- C6Cl4O2 in P21/c, at 1.5 GPa: SevenNet-l3i5+D3(BJ) (machine-learned potential) lowest optical phonon at the zone centre (negative if imaginary) 25.79 cm⁻¹
- hexagonal W2Cr3N5 in P-6m2, no. 187: PET-OMat-S (machine-learned potential) lowest optical phonon at the zone centre (negative if imaginary) 46.21 cm⁻¹
- FrAg3S2 in P-3m1: vdW-DF2 (remark: doubtful: it relaxed to a cell whose proportions differ from the given one's by over 8%) lowest optical phonon at the zone centre (negative if imaginary) 39.85 cm⁻¹
- rhombohedral Sc2V3Rh in R-3m, no. 166: SevenNet-0 (machine-learned potential) lowest optical phonon at the zone centre (negative if imaginary) 84.80 cm⁻¹